Simulation summary

Crystal & Symmetry & System & Functional & Remark & Overall reaction energy per atom removed [eV] \\
\hline
MgCl2 (bulk) & R-3m & etch reaction MgCl2(s) + 2 CF3COOH(g) → Mg(CF3COO)2(g) + 2 HCl(g) & HSE06-D3(BJ)//r2SCAN+rVV10 & only r2SCAN+rVV10 has a lab check's verdict & 2.36 \\
HfF4(100) slab & - & reaction Hf* + 4 F* + 2 Si(CH3)3(OCH3)(g) → Hf vacancy + HfF2(OCH3)2(g) + 2 SiF(CH3)3(g) at a top Hf atom (originally bonded to 6 F), 1.52 nm^2 surface supercell & RPBE//r2SCAN+rVV10 & r2SCAN+rVV10 missed its lab check on which materials etch & 0.49 \\
AlF3 (bulk) & R-3c & etch reaction AlF3(s) + 3 HCl(g) → AlCl3(g) + 3 HF(g) & ωB97M-V//r2SCAN+rVV10 & only r2SCAN+rVV10 has a lab check's verdict & 3.91 \\
bulk ZnO & P63mc & etch reaction ZnO(s) + 2 CH3OH(g) → Zn(OCH3)2(g) + H2O(g) & rev-vdW-DF2//r2SCAN+rVV10 & only r2SCAN+rVV10 has a lab check's verdict & 1.80 \\
sixfold-coordinated site on ScF3(100) & - & reaction Sc* + 3 F* + SiCl4(g) → Sc vacancy + ScF2Cl(g) + SiFCl3(g) at a top Sc atom (originally bonded to 6 F), 1.62 nm^2 surface supercell & ωB97M-V//r2SCAN+rVV10 & r2SCAN+rVV10 missed its lab check on which materials etch; includes a rearrangement of the surface; the vacancy's form may be peculiar to r2SCAN+rVV10 & 4.17 \\
Co(0001) carrying one adatom & - & reaction Co* + 2 CH3COOH(g) → Co(CH3COO)2(g) + H2(g) at the added Co atom (originally bonded to 3 Co), 1.31 nm^2 surface supercell & rev-vdW-DF2//r2SCAN+rVV10 & not checked against measurements; another spin state is close in energy & 0.84 \\
LaF3(0001) slab & - & reaction La* + 3 F* + 3 Hacac(g) → La vacancy + La(acac)3(g) + 3 HF(g) at a top La atom (originally bonded to 9 F), 1.33 nm^2 surface supercell & RPBE//r2SCAN+rVV10 & r2SCAN+rVV10 missed its lab check on which materials etch & 3.02 \\
GaF3 (bulk) & R-3c & etch reaction GaF3(s) + 2 HCl(g) → GaFCl2(g) + 2 HF(g) & ωB97M-V//r2SCAN+rVV10 & only r2SCAN+rVV10 has a lab check's verdict & 1.93 \\